Relaxed structures from a DFT study of Be on Ga's site at the Ga core of the Frank partial of vacancy type in GaAs (F-43m)

They can include metastable forms and reference structures, such as a clean host or a free molecule. Learned potentials proposed many of the starting structures, and made any amorphous part.

The defect in the dipole's cell (As308BeGa307, charge -1), relaxed in r2SCAN:
616
Lattice="21.3215 -21.2769 -1.8854 20.0624 21.2769 1.9412 0 0 16.0337" pbc="T T T"
As 23.968 -11.874 0.049
Ga 26.288 -11.04 0.028
As 26.293 -8.582 0.032
Ga 28.541 -7.615 0.007
As 33.074 -7.457 0.032
Ga 7.848 -6.648 0.045
As 28.515 -5.206 0.021
Ga 24.01 -4.541 0.041
As 7.909 -4.176 0.032
Ga 30.56 -3.881 0.034
As 35.285 -3.739 0.05
Ga 10.271 -3.619 -0.031
Ga 3.349 -2.967 0.036
As 24.104 -2.107 0.039
Ga 29.545 -1.699 0.034
Ga 26.366 -1.22 0.022
As 3.495 -0.477 0.043
As 37.712 -0.359 0.049
As 19.105 -18.345 0.091
Ga 21.491 -17.581 0.093
As 21.581 -15.117 0.072
Ga 23.938 -14.338 0.059
Ga 16.943 -14.101 0.077
As 16.998 -11.635 0.07
Ga 19.344 -10.947 0.064
Ga 12.421 -10.403 0.077
As 19.378 -8.497 0.062
As 12.442 -7.948 0.089
Ga 21.7 -7.752 0.052
Ga 14.809 -7.388 0.059
Ga 35.283 -6.268 0.053
As 21.709 -5.306 0.053
As 14.845 -4.957 0.061
Ga 17.19 -4.325 0.067
Ga 37.647 -2.858 0.057
As 17.247 -1.906 0.089
Ga 19.561 -1.167 0.068
Ga 12.7 -0.593 0.095
Ga 14.956 2.12 0.217
As 12.601 1.739 0.872
Ga 9.473 7.568 1.785
As 7.359 6.183 1.938
As 14.099 7.657 1.925
As 9.536 10.027 1.875
Ga 11.692 11.331 1.912
Ga 27.459 -14.29 2.034
As 27.474 -11.788 2.039
Ga 29.69 -10.624 2.014
As 29.763 -8.161 2.031
Ga 25.152 -7.765 2.039
Ga 31.899 -6.787 2.04
As 25.153 -5.314 2.041
Ga 27.413 -4.386 2.026
As 31.893 -4.276 2.04
As 4.492 -3.861 2.032
Ga 6.876 -3.181 2.034
Ga 34.062 -2.939 2.047
As 27.729 -1.954 2.03
Ga 22.996 -1.244 2.048
As 7.166 -0.661 2.023
As 34.068 -0.307 2.04
Ga 4.809 0.313 2.021
Ga 31.876 0.993 2.03
As 22.99 1.183 2.045
Ga 25.296 1.962 2.032
As 4.966 2.817 2.01
As 32.155 3.477 2.021
Ga 7.373 3.606 2.017
Ga 34.54 4.031 2.023
As 25.298 4.367 2.025
As 18.542 4.53 2.044
Ga 27.643 4.934 2.02
Ga 20.828 5.322 2.027
As 34.649 6.519 2.013
As 27.718 7.365 2.006
As 20.851 7.754 2.001
Ga 30.095 7.867 2.007
Ga 23.153 8.548 2.008
Ga 16.346 8.589 1.968
As 30.117 10.323 2
As 16.334 11.028 1.957
Ga 25.46 11.591 2
Ga 18.66 11.847 2.014
As 25.552 14.043 1.985
As 18.652 14.31 1.958
Ga 21.008 15.065 2.016
As 21.049 17.538 1.966
As 22.678 -18.409 2.102
Ga 17.937 -17.492 2.094
As 25.117 -15.147 2.067
As 18.061 -15.012 2.081
Ga 20.421 -14.277 2.077
As 20.477 -11.813 2.068
As 13.542 -11.334 2.07
Ga 22.814 -11.044 2.056
Ga 15.894 -10.715 2.073
As 22.841 -8.585 2.053
As 15.92 -8.264 2.074
As 8.952 -7.568 2.055
Ga 18.267 -7.62 2.067
Ga 11.299 -6.965 2.063
As 18.294 -5.183 2.071
As 11.321 -4.48 2.069
Ga 20.608 -4.45 2.06
Ga 13.728 -4.112 2.066
As 20.69 -2.014 2.062
As 13.706 -1.717 2.075
Ga 16.083 -1.071 2.081
Ga 38.954 0.45 2.051
As 16.259 1.32 2.092
Ga 18.525 2.102 2.063
Ga 13.998 5.264 2.128
As 23.113 10.98 2.115
As 11.572 4.746 2.537
As 12.748 1.502 3.387
As 10.851 6.884 3.661
Ga 12.901 8.279 3.905
As 12.898 10.711 3.923
As 15.157 14.245 3.943
As 17.508 17.591 3.948
As 19.97 20.87 3.948
Ga 26.276 -11.04 4.045
As 26.284 -8.579 4.046
As 12.444 -7.936 4.044
Ga 28.517 -7.582 4.027
As 33.08 -7.47 4.042
As 28.501 -5.184 4.038
Ga 24.014 -4.543 4.049
Ga 30.558 -3.879 4.041
As 35.285 -3.74 4.049
Ga 3.349 -2.97 4.023
Ga 29.544 -1.697 4.018
Ga 26.369 -1.226 4.045
As 3.5 -0.482 4
Ga 1.163 0.392 3.995
As 30.535 0.501 4.039
Ga 35.362 0.513 4.036
As 26.398 1.155 4.045
Ga 21.862 2.028 4.049
Ga 15.045 2.119 4.027
As 8.552 2.611 4.045
As 35.617 3.047 4.032
Ga 3.747 3.65 3.995
As 28.734 4.12 4.043
As 21.915 4.459 4.037
Ga 31.121 4.481 4.037
Ga 24.219 5.211 4.043
Ga 17.441 5.365 4.045
As 31.207 6.939 4.017
Ga 33.57 7.482 4.019
As 24.26 7.636 4.001
As 17.461 7.797 3.987
Ga 26.597 8.286 3.988
Ga 19.752 8.651 3.998
As 26.626 10.717 3.987
As 19.904 11.085 3.977
Ga 28.996 11.248 4
Ga 15.145 11.765 3.952
Be 22.073 11.794 3.983
As 22.113 14.088 3.973
Ga 24.412 14.931 3.983
Ga 17.483 15.117 3.956
Ga 19.881 18.389 3.957
As 19.107 -18.347 4.101
Ga 21.493 -17.585 4.106
As 21.579 -15.12 4.085
Ga 23.935 -14.342 4.074
Ga 16.941 -14.106 4.082
As 23.961 -11.876 4.063
As 16.998 -11.64 4.075
Ga 19.344 -10.949 4.072
Ga 12.428 -10.391 4.059
As 19.379 -8.498 4.069
Ga 21.702 -7.754 4.059
Ga 14.808 -7.369 4.084
Ga 7.84 -6.644 4.057
Ga 35.284 -6.27 4.055
As 21.712 -5.308 4.061
As 14.836 -4.931 4.093
Ga 17.186 -4.322 4.076
As 7.894 -4.168 4.062
Ga 37.646 -2.857 4.061
As 24.105 -2.109 4.053
As 17.246 -1.903 4.066
Ga 19.56 -1.161 4.056
Ga 12.706 -0.784 4.135
As 37.711 -0.357 4.053
Ga 8.241 0.108 4.145
As 19.564 1.268 4.091
As 15.179 4.512 4.087
Ga 10.261 -3.643 4.175
Ga 11.027 3.093 4.251
As 10.35 -1.223 4.814
Ga 28.613 1.831 4.799
Ga 9.56 7.326 5.785
As 9.601 9.875 5.832
As 7.347 6.146 5.9
As 14 7.526 5.938
As 23.115 10.977 5.858
Ga 11.693 11.309 5.924
Ga 18.639 11.825 5.926
Ga 21 15.056 5.924
Ga 27.493 -14.312 6.047
As 27.49 -11.804 6.036
Ga 29.719 -10.668 5.957
As 29.776 -8.19 6.004
Ga 31.897 -6.785 6.037
Ga 27.412 -4.377 6.046
As 31.892 -4.27 6.046
As 4.465 -3.856 6.039
As 27.748 -1.949 6.046
As 34.128 -0.338 6.049
Ga 4.662 0.334 6.029
Ga 31.935 0.872 6.039
Ga 25.222 1.921 6.039
As 4.95 2.819 5.999
As 32.152 3.413 6.03
Ga 7.374 3.598 6.017
Ga 34.525 4.021 6.034
As 25.34 4.348 6.027
Ga 27.669 5.068 6.025
Ga 20.811 5.311 6.04
As 34.646 6.51 6.026
As 27.704 7.463 6.01
As 20.863 7.747 5.99
Ga 30.098 7.886 6.015
Ga 16.259 8.521 5.975
Ga 23.163 8.549 5.992
As 30.125 10.338 6.005
As 16.309 10.981 5.955
Ga 25.466 11.572 5.986
As 25.551 14.03 5.983
As 18.641 14.295 5.96
As 21.047 17.533 5.955
As 22.69 -18.409 6.114
Ga 17.935 -17.491 6.101
As 25.135 -15.149 6.075
As 18.057 -15.01 6.09
Ga 20.417 -14.276 6.086
As 20.475 -11.812 6.077
As 13.532 -11.314 6.077
Ga 22.81 -11.041 6.067
Ga 15.892 -10.728 6.079
As 22.84 -8.583 6.064
As 15.921 -8.283 6.076
Ga 25.149 -7.761 6.052
As 8.966 -7.574 6.058
Ga 18.265 -7.625 6.074
Ga 11.349 -7.093 6.076
As 25.153 -5.31 6.054
As 18.29 -5.19 6.077
As 11.406 -4.664 6.082
Ga 20.603 -4.457 6.065
Ga 13.741 -4.01 6.1
Ga 6.829 -3.173 6.062
Ga 34.077 -2.954 6.054
As 20.662 -2.023 6.067
As 13.855 -1.565 6.142
Ga 22.973 -1.254 6.055
Ga 16.204 -1.029 6.087
As 6.921 -0.64 6.083
Ga 38.963 0.446 6.058
As 22.944 1.172 6.05
As 16.059 1.373 6.134
Ga 18.391 2.117 6.079
As 18.512 4.542 6.069
Ga 13.901 5.079 6.072
As 12.11 3.434 6.383
As 10.38 -1.187 7.341
Ga 28.614 1.832 7.272
As 10.707 6.862 7.842
Ga 12.836 8.202 7.934
As 12.887 10.663 7.932
Ga 15.131 11.753 7.948
Ga 22.099 11.772 7.932
As 15.151 14.24 7.949
Ga 26.289 -11.04 8.045
As 26.293 -8.582 8.049
Ga 28.542 -7.615 8.024
As 33.075 -7.457 8.048
As 28.515 -5.206 8.039
As 7.912 -4.173 8.048
Ga 10.274 -3.618 7.984
Ga 3.353 -2.963 8.044
Ga 26.366 -1.22 8.038
Ga 8.329 0.205 7.962
Ga 1.16 0.392 8.033
As 30.533 0.501 8.038
As 26.399 1.159 8.034
As 8.585 2.821 8.045
As 35.616 3.044 8.039
Ga 3.767 3.65 8.004
As 28.733 4.126 8.012
As 21.922 4.457 8.037
Ga 31.122 4.482 8.018
Ga 24.222 5.211 8.009
As 31.207 6.94 8.017
Ga 33.566 7.496 8.024
As 24.259 7.64 7.997
As 17.453 7.783 7.979
Ga 26.6 8.28 8.032
Ga 19.75 8.592 7.983
As 26.618 10.71 7.997
As 19.759 11.036 7.97
Ga 28.99 11.247 8.003
As 22.108 14.235 7.97
Ga 24.453 14.946 7.979
Ga 17.478 15.116 7.953
As 17.51 17.592 7.954
Ga 19.887 18.385 7.956
As 19.996 20.87 7.953
As 19.105 -18.345 8.108
Ga 21.492 -17.582 8.11
As 21.581 -15.118 8.089
Ga 23.938 -14.338 8.076
Ga 16.943 -14.101 8.094
As 23.969 -11.874 8.066
As 16.997 -11.635 8.087
Ga 19.343 -10.947 8.081
Ga 12.419 -10.403 8.092
As 19.378 -8.497 8.079
As 12.442 -7.947 8.105
Ga 21.7 -7.752 8.069
Ga 14.809 -7.389 8.075
Ga 7.858 -6.644 8.059
Ga 35.283 -6.268 8.066
As 21.709 -5.306 8.07
As 14.845 -4.957 8.077
Ga 24.01 -4.541 8.058
Ga 17.19 -4.325 8.083
Ga 30.56 -3.882 8.052
As 35.286 -3.739 8.066
Ga 37.647 -2.858 8.07
As 24.103 -2.107 8.056
As 17.246 -1.906 8.105
Ga 29.545 -1.699 8.052
Ga 19.561 -1.167 8.085
Ga 12.701 -0.593 8.111
As 3.496 -0.475 8.058
As 37.713 -0.359 8.065
Ga 35.363 0.511 8.061
As 19.569 1.263 8.053
Ga 21.866 2.025 8.055
As 15.114 4.523 8.116
Ga 17.391 5.355 8.077
Ga 14.957 2.12 8.233
Ga 10.73 4.356 8.159
As 12.601 1.738 8.887
Ga 9.474 7.568 9.802
As 14.096 7.656 9.94
As 9.538 10.027 9.891
Ga 11.695 11.331 9.926
Ga 29.692 -10.624 10.031
As 29.764 -8.161 10.048
Ga 27.413 -4.385 10.043
As 4.503 -3.839 10.049
As 27.729 -1.954 10.047
As 7.171 -0.654 10.039
Ga 4.81 0.315 10.037
Ga 31.876 0.992 10.047
Ga 25.296 1.963 10.047
As 4.967 2.818 10.027
As 32.155 3.476 10.038
Ga 7.374 3.606 10.034
Ga 34.54 4.031 10.04
As 25.297 4.37 10.035
Ga 27.643 4.932 10.036
Ga 20.828 5.311 10.041
As 7.359 6.184 9.954
As 34.648 6.519 10.029
As 27.72 7.363 10.019
As 20.847 7.747 10.006
Ga 30.097 7.866 10.023
Ga 23.163 8.487 10.009
Ga 16.344 8.584 9.977
As 30.114 10.323 10.011
As 23.181 10.928 9.983
As 16.316 11.025 9.965
Ga 25.521 11.599 10.001
Ga 18.627 11.86 9.972
As 25.558 14.049 9.992
As 18.642 14.318 9.97
Ga 20.986 15.092 9.973
As 21.046 17.556 9.974
As 22.678 -18.41 10.119
Ga 17.937 -17.492 10.111
As 25.117 -15.148 10.083
As 18.061 -15.012 10.097
Ga 20.421 -14.277 10.094
Ga 27.459 -14.29 10.051
As 20.477 -11.813 10.084
As 27.476 -11.788 10.056
As 13.54 -11.334 10.087
Ga 22.814 -11.044 10.073
Ga 15.892 -10.715 10.09
As 22.841 -8.585 10.07
As 15.919 -8.264 10.091
Ga 25.152 -7.765 10.056
As 8.955 -7.567 10.071
Ga 18.266 -7.62 10.084
Ga 11.302 -6.964 10.08
Ga 31.9 -6.788 10.057
As 25.153 -5.314 10.058
As 18.294 -5.183 10.088
As 11.321 -4.479 10.086
Ga 20.608 -4.45 10.076
As 31.893 -4.277 10.057
Ga 13.729 -4.113 10.083
Ga 6.89 -3.17 10.05
Ga 34.062 -2.94 10.064
As 20.69 -2.014 10.078
As 13.706 -1.718 10.092
Ga 22.996 -1.243 10.064
Ga 16.083 -1.073 10.098
As 34.068 -0.308 10.057
Ga 38.953 0.45 10.068
As 22.99 1.183 10.061
As 16.258 1.318 10.109
Ga 18.525 2.099 10.078
As 18.539 4.527 10.059
Ga 13.997 5.263 10.143
As 11.571 4.745 10.552
As 12.745 1.5 11.403
As 10.851 6.883 11.678
Ga 12.901 8.278 11.922
As 12.898 10.711 11.94
Ga 28.517 -7.582 12.044
Ga 3.354 -2.966 12.048
Ga 29.544 -1.697 12.035
As 3.501 -0.479 12.017
Ga 1.162 0.39 12.015
Ga 15.042 2.114 12.044
As 35.617 3.046 12.049
Ga 3.747 3.65 12.013
As 31.206 6.939 12.034
Ga 33.57 7.482 12.036
As 24.269 7.627 12.018
As 17.442 7.782 12.004
Ga 26.608 8.278 12.005
Ga 19.742 8.588 12.015
As 26.636 10.711 12.003
As 19.752 11.035 11.992
Ga 29.008 11.249 12.017
Ga 15.142 11.768 11.969
Ga 22.082 11.791 12
As 15.155 14.246 11.96
As 22.12 14.249 11.989
Ga 24.473 14.961 12
Ga 17.477 15.122 11.973
As 17.507 17.593 11.965
Ga 19.877 18.391 11.974
As 19.971 20.872 11.965
As 19.107 -18.347 12.119
Ga 21.493 -17.585 12.124
As 21.579 -15.12 12.101
Ga 23.935 -14.342 12.091
Ga 16.941 -14.106 12.099
As 23.961 -11.876 12.079
As 16.998 -11.64 12.091
Ga 26.276 -11.04 12.061
Ga 19.344 -10.949 12.089
Ga 12.426 -10.391 12.078
As 26.284 -8.579 12.063
As 19.379 -8.498 12.086
As 12.444 -7.936 12.062
Ga 21.702 -7.753 12.076
As 33.081 -7.47 12.06
Ga 14.808 -7.369 12.101
Ga 7.851 -6.641 12.077
Ga 35.285 -6.27 12.076
As 21.712 -5.308 12.078
As 28.501 -5.184 12.054
As 14.836 -4.932 12.111
Ga 24.014 -4.542 12.065
Ga 17.187 -4.322 12.093
As 7.897 -4.166 12.08
Ga 30.558 -3.878 12.058
As 35.286 -3.74 12.067
Ga 37.646 -2.857 12.082
As 24.105 -2.109 12.07
As 17.246 -1.903 12.083
Ga 19.56 -1.162 12.073
Ga 26.369 -1.223 12.061
As 37.712 -0.358 12.071
As 30.534 0.501 12.055
Ga 35.362 0.513 12.053
As 26.397 1.158 12.062
As 19.563 1.267 12.108
Ga 21.862 2.025 12.066
As 8.553 2.613 12.062
As 28.733 4.12 12.06
As 15.172 4.506 12.104
As 21.915 4.457 12.054
Ga 31.121 4.481 12.054
Ga 24.221 5.2 12.059
Ga 17.435 5.35 12.062
Ga 10.263 -3.643 12.193
Ga 12.706 -0.786 12.152
Ga 8.243 0.11 12.165
Ga 11.027 3.093 12.268
As 10.35 -1.223 12.833
Ga 28.613 1.831 12.817
Ga 9.56 7.326 13.804
As 9.603 9.875 13.85
As 7.348 6.146 13.918
Ga 11.696 11.309 13.945
Ga 29.719 -10.668 13.974
As 29.776 -8.19 14.02
Ga 4.662 0.334 14.049
As 4.95 2.819 14.017
As 32.152 3.413 14.046
Ga 7.374 3.598 14.035
Ga 27.669 5.066 14.043
As 34.646 6.511 14.043
As 13.997 7.525 13.956
As 27.706 7.462 14.031
As 20.859 7.739 14.018
Ga 30.1 7.886 14.033
Ga 16.256 8.516 14
Ga 23.172 8.489 14.025
As 30.122 10.339 14.028
As 23.182 10.927 14.023
As 16.292 10.979 13.98
Ga 25.526 11.579 14.018
Ga 18.607 11.838 14.002
As 25.557 14.035 14.01
As 18.633 14.302 13.983
Ga 20.979 15.084 13.999
As 21.044 17.551 13.981
As 22.69 -18.408 14.131
Ga 17.935 -17.491 14.119
As 25.135 -15.148 14.092
As 18.058 -15.01 14.106
Ga 20.417 -14.276 14.103
Ga 27.493 -14.311 14.064
As 20.475 -11.812 14.094
As 27.489 -11.804 14.053
As 13.532 -11.314 14.094
Ga 22.81 -11.041 14.084
Ga 15.892 -10.728 14.095
As 22.84 -8.582 14.081
As 15.921 -8.283 14.093
Ga 25.149 -7.76 14.068
As 8.966 -7.574 14.08
Ga 18.265 -7.625 14.091
Ga 11.349 -7.093 14.094
Ga 31.897 -6.785 14.055
As 25.153 -5.31 14.07
As 18.29 -5.19 14.094
As 11.406 -4.664 14.101
Ga 20.603 -4.456 14.082
Ga 27.412 -4.377 14.062
As 31.893 -4.271 14.062
Ga 13.741 -4.01 14.118
As 4.465 -3.857 14.061
Ga 6.829 -3.173 14.082
Ga 34.077 -2.954 14.072
As 20.662 -2.022 14.085
As 27.747 -1.948 14.062
Ga 22.973 -1.254 14.072
Ga 16.204 -1.03 14.105
As 6.921 -0.64 14.1
As 34.128 -0.338 14.066
Ga 38.964 0.446 14.077
Ga 31.935 0.872 14.056
As 22.944 1.172 14.068
Ga 25.222 1.923 14.058
Ga 18.39 2.114 14.097
Ga 34.525 4.022 14.051
As 25.338 4.351 14.05
As 18.51 4.539 14.087
Ga 13.899 5.077 14.091
Ga 20.811 5.3 14.06
As 13.854 -1.565 14.159
As 16.058 1.372 14.151
As 12.108 3.433 14.401
Ga 28.614 1.832 15.29
As 10.379 -1.188 15.36
As 10.707 6.862 15.86
Ga 8.327 0.202 15.982
Ga 3.767 3.651 16.022
As 28.733 4.126 16.03
Ga 31.122 4.483 16.035
Ga 24.223 5.211 16.038
As 31.207 6.941 16.035
Ga 33.566 7.496 16.041
As 24.259 7.64 16.046
As 17.453 7.783 16.001
Ga 12.836 8.202 15.955
Ga 19.75 8.592 16.017
As 12.886 10.663 15.955
As 26.618 10.711 16.045
As 19.758 11.036 16.009
Ga 28.99 11.247 16.033
Ga 15.131 11.753 15.984
As 15.151 14.24 15.97
As 22.108 14.235 16.009
Ga 24.452 14.946 16.013
Ga 17.478 15.116 15.991
As 17.51 17.592 15.975
Ga 19.887 18.385 15.991
As 19.996 20.87 15.976
Ga 1.161 0.393 16.053
As 30.533 0.501 16.055
Ga 35.363 0.511 16.078
As 26.399 1.159 16.051
As 19.569 1.263 16.071
Ga 21.866 2.024 16.074
As 8.584 2.819 16.063
As 35.616 3.044 16.055
As 15.114 4.523 16.134
As 21.922 4.457 16.06
Ga 17.391 5.355 16.097
Ga 26.6 8.28 16.051
Ga 22.098 11.772 16.067
Ga 10.73 4.355 16.178
